Compound  experimental value  Method  Static permittivity
scheelite SrWO4  static permittivity = 7.9 (ceramic, microwave frequency)  r2SCAN meta-GGA  8.7